| Compound | Space group | Method | Cell parameter a [Å] | Lattice parameter b [Å] | c-axis length [Å] |
|---|---|---|---|---|---|
| As1 Co1 O4 Rb1 | No. 33 | PBE+U | 9.037 | 9.497 | 5.724 |